Calculated properties

When SnMoS2Se2 (P-3m1, #164) is calculated with PET-OMat-S (machine-learned potential) (remark: doubtful: it includes the strain energy of another functional's geometry), the E_form is -0.3 eV atom⁻¹. We ran DFT-HSE06 on ordered TaMo0.5W0.5SiC3 (Cm, #8) and found that its DOS within ~0.4 eV of EF is 0.258 states/eV per atom. When TiFeNiAl (F-43m) is calculated with DFT-r2SCAN (remark: doubtful), the E_form is -0.5 eV atom⁻¹. When C5FeS5 (C2/c, #15) (under 2 GPa pressure) is calculated with r²SCAN+rVV10 (remark: doubtful: two programs disagree under rVV10), the electron band mass is 3.69 m₀.